First-principles data

SiOCH, modeled as methylated amorphous SiO<sub>2</sub> with 2.8 Si-CH<sub>3</sub> and 1.4 OH per nm², reaction O-H* + Ru(tmm)(CO)3 → O-Ru(CO)3(tmm·H)* (Ru(tmm)(CO)3 = tricarbonyl(trimethylenemethane)ruthenium) at a full inhibitor layer of (dimethylamino)trimethylsilane (bound by SiMe3(NMe2) + H* → SiC3H9* + C2H7N; 0.7 per nm²), 1.45 nm² supercell, gas pressure 10 Pa by transition-state theory on rev-vdW-DF2//r2SCAN+rVV10 (remark: not checked against measurements; one patch of a glass that a learned potential made; the slab may have a lower form; with estimated vibrations) => log10 of the rate constant of the reaction from the adsorbed state in s⁻¹ (250 °C) -4.5
amorphous InGaZnO<sub>4</sub> with a low mass density of 5.53 g cm⁻³, 24 In atoms, defect-free, melt-quenched sample 2 by r2SCAN with semicore states (remark: such values missed their lab check, which had only other elements; a learned potential made the glass) => mean size of the quadrupole coupling C_Q of ¹¹⁵In (over all) 218 MHz, mean size of the quadrupole coupling C_Q of ¹¹⁵In (over the 12 bonded to 5 O) 258 MHz, mean size of the quadrupole coupling C_Q of ¹¹⁵In (over the 12 bonded to 6 O) 179 MHz